DFT results

Within r²SCAN, ZrO₂:Ga,V (6.25 and 6.25 cat%, respectively) in the monoclinic P21/c phase (stress-free, one quasi-random Zr28Ga2V2O64 cell) is found to have a mean static permittivity (at fixed strain) of 22.2, a lowest principal static permittivity (at fixed strain) of 17.0, a middle principal static permittivity (at fixed strain) of 24.0 and a highest principal static permittivity (at fixed strain) of 25.5.

Within r2SCAN+rVV10 with PBEsol's Born charges and ε∞, perovskite-structured SrSnO₃ ((001) film at +2% biaxial strain, space group Pnma, pseudocubic axes a ≤ b, single domain at 0 K and fixed strain) (remark: not checked against measurements) is found to have a mean static permittivity of 17.5, a static permittivity normal to the film of 15.5, a static permittivity along a of 18.4, a static permittivity along b of 18.4 and a static permittivity along c of 15.5.

rock-salt-structured MgO with Mg-site Be substitution (1 in 16 f.u.) ((001) film at -2% biaxial strain, space group Cm, pseudocubic axes a ≤ b, single domain at 0 K and fixed strain) was studied in r2SCAN+rVV10 with PBEsol's Born charges and ε∞ (remark: this method missed its lab check; r2SCAN+rVV10 misses the rise in permittivity seen in real (Be,Mg)O films), where its mean static permittivity equals 9.99, its static permittivity normal to the film equals 11.8, its static permittivity along a equals 9.06, its static permittivity along b equals 9.06 and its static permittivity along c equals 11.8.

Sr-doped monoclinic HfO₂ (P21/c) with Sr on 6.25% of cation sites and charge-compensating vacancies on 3.12% of O sites (clamped to the polar phase's (001) plane at -2% biaxial strain, in its own lowest orientation, one quasi-random Hf30Sr2O62 cell) was studied in GGA-PBEsol (remark: not checked against measurements), where its mean static permittivity (at fixed strain) equals 18.2, its static permittivity normal to the film (at fixed strain, with its long axis along the film's normal and its twofold axis in the film's plane) equals 15.8, its mean optical permittivity equals 4.89, its lowest principal static permittivity (at fixed strain) equals 15.4, its middle principal static permittivity (at fixed strain) equals 18.5 and its highest principal static permittivity (at fixed strain) equals 20.6.

HfO₂ in the tetragonal P42/nmc structure with Gd replacing 12.5% of the cations, charge-balanced by vacancies on 3.12% of the O sites (clamped to the polar phase's (111) plane at -2% biaxial strain, in its own lowest orientation, one quasi-random Hf28Gd4O62 cell) was studied in LDA (remark: the same calculation in r2SCAN+rVV10 missed its lab check; the tetragonal cell is distorted, and is tetragonal only on average), where its mean static permittivity (at fixed strain) equals 30.4, its static permittivity normal to the film (at fixed strain, with its fourfold axis at about 55° to the film's normal) equals 33.2, its lowest principal static permittivity (at fixed strain) equals 24.9, its middle principal static permittivity (at fixed strain) equals 30.7 and its highest principal static permittivity (at fixed strain) equals 35.6.

perovskite SrTiO3 with 4 Ca for Sr in 8 formula units (one quasi-random cell, (110) film at 0% biaxial strain, space group Pm, pseudocubic axes a ≤ b, single domain at 0 K and fixed strain) was studied in LDA (remark: the same calculation in r2SCAN+rVV10 missed its lab check; the perovskite cell's tilts and polarity may come from its cation order; a very soft mode makes the permittivity uncertain normal to the film; for one orientation of the dopants; the cell is polar, so this may be a frozen ferroelectric's response; omits the quantum motion that keeps real SrTiO3 non-polar), where its mean static permittivity equals 183, its static permittivity normal to the film equals 203, its static permittivity along a equals 362, its static permittivity along b equals 45.7 and its static permittivity along c equals 142.

Within GGA-PBEsol, monoclinic (P21/c) HfO2 with Al on 6.25% of the cation sites and Nb on 6.25% of the cation sites (clamped to the polar phase's (001) plane at -2% biaxial strain, in its own lowest orientation, one quasi-random Hf28Al2Nb2O64 cell) (remark: not checked against measurements) is found to have a mean static permittivity (at fixed strain) of 18.6, a static permittivity normal to the film (at fixed strain, with its long axis along the film's normal and its twofold axis in the film's plane) of 15.8, a mean optical permittivity of 5.07, a lowest principal static permittivity (at fixed strain) of 15.4, a middle principal static permittivity (at fixed strain) of 20.0 and a highest principal static permittivity (at fixed strain) of 20.3.

tetragonal (P42/nmc) ZrO2 with Se on 1.56% of the anion sites (stress-free, Zr32O63Se cell) was studied in r²SCAN (remark: the same calculation in r2SCAN+rVV10 missed its lab check; the tetragonal cell is distorted, and is tetragonal only on average; the cell is held, and may deform if free; linear only in small fields; functionals disagree widely), where its mean static permittivity (at fixed strain) equals 68.2, its lowest principal static permittivity (at fixed strain) equals 19.1, its middle principal static permittivity (at fixed strain) equals 79.9 and its highest principal static permittivity (at fixed strain) equals 105.6.